First-principles data

At the r2SCAN+rVV10 level, the reaction Ge-Se + HBr → Ge-Br + H-Se of one molecule with one Ge-Se bond in amorphous phase of GeSe₂ (at one 2.44 Å bond picked for a low product, with the attacked Ge bonded to 2 Se, and the leaving Se to 2 Ge at an angle of 94° to the bond, in the product) (remark: a learned potential made the glass) shows an internuclear distance r between the attacked germanium and the leaving selenium of 2.95 angstrom, an interatomic distance from the attacked Ge center to the Br of the reacting molecule of 2.43 angstrom, a distance between the attacking molecule's bromine and the transferring hydrogen of 2.92 angstrom and a separation between the departing selenium and the hydrogen being transferred of 1.48 angstrom.